DFT results

Calculations on ZrTi₃O₈ (Cmmm, orthorhombic) with GGA-PBE (remark: doubtful) yield an electron band mass of 0.96 m0.